First-principles data

diffusive transport of molybdenum along the Σ3[1-10](112) symmetric tilt GB in rhodium (fcc); r²SCAN (remark: this method missed its lab check); segregation energy, E_seg, with respect to the most stable bulk site in Rh (negative for attraction): -0.07 eV